Calculated properties

formula; case; method; remark; ΔE relative to the polar Pca2_1 film [meV per formula unit]
monoclinic P21/c Hf0.5Zr0.5O2; +1% biaxial strain relative to the polar phase's (011) plane, lowest-energy orientation for this phase, one Hf16Zr16O64 SQS cell; HSE06 on r2SCAN+rVV10 geometries; not checked against measurements; 59.5
tetragonal (P42/nmc) Hf0.5Zr0.5O2:La with La at a cation-site fraction of 12.5% and compensating V_O at an O-site fraction of 3.12%; +2% biaxial strain relative to the polar phase's (111) plane, lowest-energy orientation for this phase, one Hf14Zr14La4O62 SQS cell; r2SCAN+rVV10; "this method missed its lab check; the polar phase is strongly distorted; the tetragonal cell is distorted, and is tetragonal only on average"; -37.3
antipolar orthorhombic (Pbca) HfO2 with Nd on 6.25% of the cation sites and compensating vacancies on 1.56% of the O sites; clamped to the polar phase's (111) plane at +2% biaxial strain, in its own lowest orientation, one quasi-random Hf30Nd2O63 cell; HSE06 on r2SCAN+rVV10 geometries; not checked against measurements; -13.5
polar orthorhombic (Pca21) HfO2 with Gd on 6.25% of the cation sites and compensating vacancies on 1.56% of the O sites; clamped to the polar phase's (001) plane at 0% biaxial strain, in its own lowest orientation, one quasi-random Hf30Gd2O63 cell; r2SCAN+rVV10; not checked against measurements; 0.0
tetragonal (P42/nmc) ZrO2:Ca with Ca at a cation-site fraction of 6.25% and compensating V_O at an O-site fraction of 3.12%; 0% biaxial strain relative to the polar phase's (111) plane, lowest-energy orientation for this phase, one Zr30Ca2O62 SQS cell; DFT (PBEsol); "the same calculation in r2SCAN+rVV10 missed its lab check; the polar phase is strongly distorted"; -15.5
ZrO2 with the antipolar Pbca structure; in-plane lattice fixed to the polar phase's (011) plane at +2% biaxial strain, most stable orientation of this phase; r2SCAN+rVV10; not checked against measurements; -1.5
antipolar o-HfO2 (Pbca) with 6.25% Ba cation substitution compensated by 3.12% vacancies on the O sublattice; +2% biaxial strain relative to the polar phase's (001) plane, lowest-energy orientation for this phase, one Hf30Ba2O62 SQS cell; DFT (PBEsol); not checked against measurements; -38.1
Zn-doped polar orthorhombic ZrO2 (Pca2₁) with Zn on 3.12% of cation sites and charge-compensating vacancies on 1.56% of O sites; +2% biaxial strain relative to the polar phase's (111) plane, lowest-energy orientation for this phase, one Zr31ZnO63 SQS cell; HSE06 on r2SCAN+rVV10 geometries; not checked against measurements; 0.0
monoclinic (P21/c) Hf0.5Zr0.5O2 with Ti on 12.5% of the cation sites; clamped to the polar phase's (111) plane at +2% biaxial strain, in its own lowest orientation, one quasi-random Hf14Zr14Ti4O64 cell; r2SCAN meta-GGA; not checked against measurements; -14.4
tetragonal (P42/nmc) Hf0.5Zr0.5O2:Be with Be at a cation-site fraction of 3.12% and compensating V_O at an O-site fraction of 1.56%; 0% biaxial strain relative to the polar phase's (001) plane, lowest-energy orientation for this phase, one Zr16Hf15BeO63 SQS cell; DFT (PBEsol); "the same calculation in r2SCAN+rVV10 missed its lab check; the tetragonal cell is distorted, and is tetragonal only on average"; 18.0
antipolar o-ZrO2 (Pbca) with 6.25% Ga cation substitution compensated by 1.56% vacancies on the O sublattice; -1% biaxial strain relative to the polar phase's (001) plane, lowest-energy orientation for this phase, one Zr30Ga2O63 SQS cell; r2SCAN meta-GGA; not checked against measurements; 2.2
tetragonal (P42/nmc) ZrO2:Al with Al at a cation-site fraction of 12.5% and compensating V_O at an O-site fraction of 3.12%; 0% biaxial strain relative to the polar phase's (111) plane, lowest-energy orientation for this phase, one Zr28Al4O62 SQS cell; DFT-LDA; "the same calculation in r2SCAN+rVV10 missed its lab check; the polar phase is strongly distorted; the tetragonal cell is distorted, and is tetragonal only on average"; -38.3
polar orthorhombic (Pca21) HfO2 with In on 6.25% of the cation sites and compensating vacancies on 1.56% of the O sites; clamped to the polar phase's (001) plane at +2% biaxial strain, in its own lowest orientation, one quasi-random Hf30In2O63 cell; DFT (PBEsol); not checked against measurements; -13.5
Sc-substituted m-phase HfO2 (P21/c) with a Sc cation fraction of 6.25% and a compensating O-vacancy fraction of 1.56%; +1% biaxial strain relative to the polar phase's (111) plane, lowest-energy orientation for this phase, one Hf30Sc2O63 SQS cell; r2SCAN+rVV10; not checked against measurements; 27.1
Er-doped polar orthorhombic ZrO2 (Pca2₁) with Er on 6.25% of cation sites and charge-compensating vacancies on 1.56% of O sites; 0% biaxial strain relative to the polar phase's (001) plane, lowest-energy orientation for this phase, one Zr30Er2O63 SQS cell; HSE06 on r2SCAN+rVV10 geometries; not checked against measurements; 0.0
Sr-substituted m-phase Hf0.5Zr0.5O2 (P21/c) with a Sr cation fraction of 3.12% and a compensating O-vacancy fraction of 1.56%; -3% biaxial strain relative to the polar phase's (001) plane, lowest-energy orientation for this phase, one Zr16Hf15SrO63 SQS cell; HSE06 on r2SCAN+rVV10 geometries; not checked against measurements; -37.4
Sc-doped polar orthorhombic Hf0.5Zr0.5O2 (Pca2₁) with Sc on 12.5% of cation sites and charge-compensating vacancies on 3.12% of O sites; +2% biaxial strain relative to the polar phase's (111) plane, lowest-energy orientation for this phase, one Hf14Zr14Sc4O62 SQS cell; DFT (PBEsol); "not checked against measurements; the polar phase is strongly distorted; the best-oriented polar phase is strongly distorted"; 0.0
Y-doped polar orthorhombic HfO2 (Pca2₁) with Y on 12.5% of cation sites and charge-compensating vacancies on 3.12% of O sites; +2% biaxial strain relative to the polar phase's (001) plane, lowest-energy orientation for this phase, one Hf28Y4O62 SQS cell; r2SCAN+rVV10; not checked against measurements; -17.0
Ga-substituted m-phase Hf0.5Zr0.5O2 (P21/c) with a Ga cation fraction of 12.5% and a compensating O-vacancy fraction of 3.12%; +2% biaxial strain relative to the polar phase's (001) plane, lowest-energy orientation for this phase, one Hf14Zr14Ga4O62 SQS cell; r2SCAN+rVV10; "not checked against measurements; the polar phase is strongly distorted"; -61.6
tetragonal (P42/nmc) Hf0.5Zr0.5O2:Mg with Mg at a cation-site fraction of 6.25% and compensating V_O at an O-site fraction of 3.12%; -2% biaxial strain relative to the polar phase's (111) plane, lowest-energy orientation for this phase, one Hf15Zr15Mg2O62 SQS cell; DFT (PBEsol); "the same calculation in r2SCAN+rVV10 missed its lab check; the tetragonal cell is distorted, and is tetragonal only on average"; -17.9
tetragonal (P42/nmc) Hf0.5Zr0.5O2:Al with Al at a cation-site fraction of 12.5% and compensating V_O at an O-site fraction of 3.12%; 0% biaxial strain relative to the polar phase's (001) plane, lowest-energy orientation for this phase, one Hf14Zr14Al4O62 SQS cell; DFT (PBEsol); "the same calculation in r2SCAN+rVV10 missed its lab check; a more distorted form of the stress-free polar phase is lower; the tetragonal cell is distorted, and is tetragonal only on average"; -45.8
O-deficient nonpolar orthorhombic HfO2 (Pbcn) with uncompensated vacancies on 3.12% of the O sites; constrained to polar-phase (001) (ε_biaxial = -2%), own most stable orientation, Hf32O62 per cell; r2SCAN meta-GGA; not checked against measurements; 14.3
Ca-substituted m-phase Hf0.5Zr0.5O2 (P21/c) with a Ca cation fraction of 6.25% and a compensating O-vacancy fraction of 3.12%; 0% biaxial strain relative to the polar phase's (111) plane, lowest-energy orientation for this phase, one Hf15Zr15Ca2O62 SQS cell; r2SCAN meta-GGA; "not checked against measurements; the monoclinic phase is strongly distorted"; 37.8
tetragonal (P42/nmc) ZrO2 with La on 6.25% of the cation sites and Ta on 6.25% of the cation sites; clamped to the polar phase's (001) plane at +2% biaxial strain, in its own lowest orientation, one quasi-random Zr28La2Ta2O64 cell; r2SCAN+rVV10; "this method missed its lab check; the tetragonal cell is distorted, and is tetragonal only on average"; 4.5
P21/c HfO2 with 12.5% of the cations replaced by Ti; +2% biaxial strain relative to the polar phase's (001) plane, lowest-energy orientation for this phase, one Hf28Ti4O64 SQS cell; DFT-LDA; not checked against measurements; -85.4
tetragonal (P42/nmc) HfO2 with Ti on 6.25% of the cation sites; clamped to the polar phase's (111) plane at -2% biaxial strain, in its own lowest orientation, one quasi-random Hf30Ti2O64 cell; HSE06 on r2SCAN+rVV10 geometries; "the same calculation in r2SCAN+rVV10 missed its lab check; the tetragonal cell is distorted, and is tetragonal only on average"; -5.4
Zn-doped polar orthorhombic Hf0.5Zr0.5O2 (Pca2₁) with Zn on 3.12% of cation sites and charge-compensating vacancies on 1.56% of O sites; -2% biaxial strain relative to the polar phase's (111) plane, lowest-energy orientation for this phase, one Zr16Hf15ZnO63 SQS cell; r2SCAN meta-GGA; not checked against measurements; 0.0
tetragonal (P42/nmc) HfO2; clamped to the polar phase's (101) plane at +3% biaxial strain, in its own lowest orientation; r2SCAN+rVV10; "this method missed its lab check; the tetragonal cell is distorted, and is tetragonal only on average"; 27.7
N:ZrO2 (antipolar Pbca, N on 3.12% of anion sites, compensating V_O on 1.56% of O sites); constrained to polar-phase (111) (ε_biaxial = 0%), own most stable orientation, Zr32O61N2 per cell; DFT (PBEsol); not checked against measurements; -8.3
cerium-doped ZrO2, antipolar orthorhombic phase (Pbca), dopant concentration 6.25% of cation sites; +2% biaxial strain relative to the polar phase's (001) plane, lowest-energy orientation for this phase, one Zr30Ce2O64 SQS cell; r2SCAN meta-GGA; not checked against measurements; -7.3
tetragonal (P42/nmc) ZrO2:Y with Y at a cation-site fraction of 12.5% and compensating V_O at an O-site fraction of 3.12%; 0% biaxial strain relative to the polar phase's (111) plane, lowest-energy orientation for this phase, one Zr28Y4O62 SQS cell; r2SCAN meta-GGA; "the same calculation in r2SCAN+rVV10 missed its lab check; a more distorted form of the stress-free polar phase is lower"; -38.5
Al-doped polar orthorhombic HfO2 (Pca2₁) with Al on 12.5% of cation sites and charge-compensating vacancies on 3.12% of O sites; +2% biaxial strain relative to the polar phase's (001) plane, lowest-energy orientation for this phase, one Hf28Al4O62 SQS cell; DFT (PBEsol); "not checked against measurements; a more distorted form of the stress-free polar phase is lower; the best-oriented polar phase is strongly distorted"; -17.5